Calculated properties

When an ordered monolayer of the carboxylic acid C7HF5O2 (R-COOH → RCOO* + ½ H2, R = pentafluorophenyl) on unmodified iridium (111) (areal density 2.62 nm⁻², 1-molecule supercell) is calculated with rev-vdW-DF2 (remark: this kind of calculation missed its lab check; such changes were mostly too negative), the ΔWF upon coating is -0.47 eV.
We ran BEEF-vdW on rev-vdW-DF2 geometries on an ordered monolayer of the carboxylic acid C12H22O2 (R-COOH → RCOO* + ½ H2, R = undec-10-enyl) on unmodified aluminum (111) (areal density 4.84 nm⁻², 1-molecule supercell) (remark: this kind of calculation missed its lab check; such changes were mostly too negative; a thicker slab binds a little more weakly) and found that its ΔWF upon coating is -1.30 eV.
We ran optB88-vdW on rev-vdW-DF2 geometries on an ordered monolayer of the carboxylic acid C11H5F17O2 (R-COOH → RCOO* + H*, R = 1H,1H,2H,2H-perfluorodecyl, H* on a surface anion) on bare β-Ga2O3(010) (1.46 molecules per nm², 1 per cell) (remark: this kind of calculation missed its lab check; such changes were mostly too negative) and found that its change in work function after coating, taken as the vacuum-level step with band bending neglected is -0.68 eV.
We ran BEEF-vdW on rev-vdW-DF2 geometries on an ordered monolayer of the alcohol C12H26O (R-OH → RO* + H*, R = dodecyl, H* on a surface anion) on alpha-phase Al2O3 with a clean exposed (1-102) plane (areal density 2.74 nm⁻², 2-molecule supercell) (remark: this kind of calculation missed its lab check; such changes were mostly too negative) and found that its change in work function after coating, taken as the vacuum-level step with band bending neglected is -0.62 eV.
We ran BEEF-vdW on rev-vdW-DF2 geometries on an ordered monolayer of the carboxylic acid C7HF5O2 (R-COOH → RCOO* + ½ H2, R = pentafluorophenyl) on unmodified ruthenium (0001) (areal density 2.65 nm⁻², 1-molecule supercell) (remark: this kind of calculation missed its lab check; such changes were mostly too negative) and found that its ΔWF upon coating is 0.08 eV.
We ran rev-vdW-DF2 on an ordered monolayer of the phosphonic acid C12H11O3P (R-PO(OH)2 → RPO3H* + ½ H2, R = biphenyl-4-yl) on bare Ta(110) (5.21 molecules per nm², 2 per cell) (remark: this kind of calculation missed its lab check; such changes were mostly too negative; a proton has passed between the heads, so the equation gives their average form) and found that its ΔWF upon coating is -2.77 eV.
We ran optB88-vdW on rev-vdW-DF2 geometries on an ordered monolayer of the silanetriol C18H40O3Si (O-H* + R-Si(OH)3 → O-Si(OH)2R* + H2O, R = octadecyl) on hydroxylated rutile SnO2(110), with 4.7 terminal OH and 4.7 bridging OH per nm² (areal density 4.66 nm⁻², 2-molecule supercell) (remark: this kind of calculation missed its lab check; sensitive to the slab's thickness; such changes were mostly too negative; the silanes aren't cross-linked) and found that its change in work function after coating, taken as the vacuum-level step with band bending neglected is 0.06 eV.